First-principles data

At the PBEsol Born charges level, the cell's unreacted O-H bonds (2, held in place) around the step O-H* + Hf(NEtMe)4 → O-Hf(NEtMe)3* + HNEtMe on 2×1-reconstructed (100) face of silicon with each row consisting of identically oriented OH–Si–Si–H dimers (A_cell = 1.2 nm²) (remark: not checked against measurements; rough, from few k-points) shows a summed infrared intensity of their stretches (before the step, field normal to the surface) of 35 km/mol.
At the PBEsol Born charges level, the cell's unreacted Ge-H bonds (15, held in place) around the step GeH3* → GeH* + H2(g) (at the two atoms of one dimer (Ge-GeH3 and Ge-H)) on otherwise H-terminated Ge(001)-2×1 (A_cell = 2.6 nm²) (remark: not checked against measurements; the product may have lower forms; rough, from few k-points) shows a summed infrared intensity of their stretches (after the step, field normal to the surface) of 334 km/mol.
According to PBEsol Born charges, the cell's unreacted N-H bonds (22, held in place) around the step N-H* + SiMe2(NMe2)2 → N-SiMe2(NMe2)* + HNMe2 on β-Si3N4(0001) surface terminated with 6.0 NH2 and 6.0 NH per nm² (A_cell = 1.5 nm²) (remark: not checked against measurements; rough, from few k-points) has a summed infrared intensity of their stretches (before the step, field normal to the surface) of 230 km/mol.
According to PBEsol Born charges, the cell's unreacted O-H bonds (3, held in place) around the step O-H* + HfBr4 → O-HfBr3* + HBr on α-cristobalite SiO2(101) with 4.9 single silanols per nm² (1.6 nm² cell) (remark: not checked against measurements; rough, from few k-points) has a summed infrared intensity of their stretches (before the step, field normal to the surface) of 22 km/mol.